## monoclinic hafnia (P2$_1$/c, No. 14), pair made of a substitutional S impurity at the O site and a substitutional Ba impurity at the Hf site ($\mathrm{S_{O}}$–$\mathrm{Ba_{Hf}}$), charge 0, on the O site with 3 Hf at 2.04 to 2.14 Å, atom: S with 1 O at 1.68 Å, 5 Hf at 2.42 to 3.24 Å and 1 Ba at 2.74 Å, part of the defect
r2SCAN results
ground-state Bader charge of S: -0.10 e